DFT results

compound; symmetry; theory; total magnetic moment per atom [μB per atom]
rock-salt LaSb; Fm-3m, cubic; PBE; 0.00